Simulation summary

α-B | DFT (LDA) | calculated band gap E_g 1.44 eV; vs experiment: B (β-rhombohedral, R-3m): band gap 1.56 eV
CdClI (C2/m, No. 12) | HSE06+D3(BJ) | calculated band gap E_g 3.53 eV
In5AlP6 (Pm, No. 6), +0.75% biaxial strain in the (010) plane | DFT-HSE06 | calculated band gap E_g 1.63 eV
geikielite (MgTiO3) (R-3, No. 148) | DFT-HSE06 | calculated band gap E_g 5.34 eV; vs experiment: band gap 3.7 eV (geikielite)
Zr3Ti3Ir2 (R32, No. 155) | HISS | calculated band gap E_g 0.00 eV
HgMg4Se2Te3 (R3m, No. 160), -1.6% uniaxial strain along [11-20] | GW (G0W0 from r2SCAN) | calculated band gap E_g 1.75 eV
Hf3TiTa4Si4 (Amm2), -2% uniaxial strain along [010] | DFT-PBEsol | calculated band gap E_g 0.00 eV
LaY5As6 (C2/m, No. 12), +2% biaxial strain in the (010) plane | DFT-HSE06 | calculated band gap E_g 0.00 eV
CoPO (P2_13, No. 198) | CAM-B3LYP | calculated band gap E_g 5.97 eV
PdNiGe2 (P2_1/m, No. 11) | TASK | calculated band gap E_g 0.00 eV
Sr3V2O8 (C2, No. 5), +1.6% biaxial strain in the (001) plane | DFT-HSE06 | calculated band gap E_g 5.22 eV; vs experiment: unstrained Sr3V2O8 (rhombohedral, R-3m): optical gap 3.85 eV (fundamental absorption boundary, optical absorption)
CaHgAs (P6_3/mmc, No. 194) | vdW-DF2 | calculated band gap E_g 0.00 eV